Calculated properties

[r²SCAN] underdense amorphous InGaZnO4 of density 5.24 g/cm³, O atom (bonded to 1 In, 1 Ga and 2 Zn; 3.40 Å from the defect) at interstitial H (charge -1; as a hydroxyl; nearest metals Zn at 2.5 Å, In at 2.7 Å, Zn at 2.7 Å, Ga at 3.0 Å and Zn at 3.2 Å) (remark: not checked against measurements; a learned potential made the glass; metals trap two of the electrons, and in HSE06 such forms are almost never as stable as charge +1; includes a lasting rearrangement of the glass; without the cell's charged background, about 0.2 eV higher per unit of positive charge; with the core hole its sign may differ): initial-state contribution to the O 1s binding energy shift from the average over O atoms in the defect-free film = 0.73 eV, O 1s binding energy shift without final-state effects, relative to the same atom in the absence of the defect = 0.05 eV